{"compound": "FeCoSi", "space_group": "P-3m1", "method": "r2SCAN meta-GGA", "largest atom-resolved magnetic moment [μ_B]": 2.92, "magnetization [T]": 1.09, "unsigned degree of spin polarisation at EF [%]": 100, "min(E_non-FM) − EFM [meV per magnetic atom]": 70}
{"compound": "YNbSi", "space_group": "P4/nmm, no. 129", "method": "r2SCAN meta-GGA", "largest atom-resolved magnetic moment [μ_B]": 0.22, "magnetization [T]": 0.13, "unsigned degree of spin polarisation at EF [%]": 31, "min(E_non-FM) − EFM [meV per magnetic atom]": 8}
{"compound": "Ho3CoO6", "space_group": "Cmc21", "method": "r²SCAN+rVV10", "remark": "4f moments left out; the magnetic order is undecided", "largest atom-resolved magnetic moment [μ_B]": 2.72, "magnetization [T]": 0.36, "min(E_non-FM) − EFM [meV per magnetic atom]": 2}
{"compound": "PuSn2", "space_group": "I4_1/amd, no. 141", "method": "r2SCAN meta-GGA", "largest atom-resolved magnetic moment [μ_B]": 5.16, "magnetization [T]": 0.00, "unsigned degree of spin polarisation at EF [%]": 0.00, "min(E_non-FM) − EFM [meV per magnetic atom]": -36}
{"compound": "Mn2Pt5Al", "space_group": "Cmmm, no. 65", "method": "r2SCAN meta-GGA", "largest atom-resolved magnetic moment [μ_B]": 4.09, "magnetization [T]": 0.91, "unsigned degree of spin polarisation at EF [%]": 37, "min(E_non-FM) − EFM [meV per magnetic atom]": 13}
{"compound": "Sr3AlGe2", "space_group": "Pnma, no. 62", "method": "r2SCAN meta-GGA", "remark": "the magnetic order is undecided", "largest atom-resolved magnetic moment [μ_B]": 0.03, "magnetization [T]": 0.03, "unsigned degree of spin polarisation at EF [%]": 2}
{"compound": "Sc4PtTe", "space_group": "P21/m", "method": "r2SCAN meta-GGA", "remark": "the magnetic order is undecided", "largest atom-resolved magnetic moment [μ_B]": 0.09, "magnetization [T]": 0.03, "unsigned degree of spin polarisation at EF [%]": 2, "min(E_non-FM) − EFM [meV per magnetic atom]": 1}
{"compound": "Ca24Ru5VO36", "space_group": "P-3, no. 147", "method": "HSE06 hybrid DFT", "remark": "the magnetic order is undecided", "largest atom-resolved magnetic moment [μ_B]": 1.20, "magnetization [T]": 0.04, "min(E_non-FM) − EFM [meV per magnetic atom]": -5}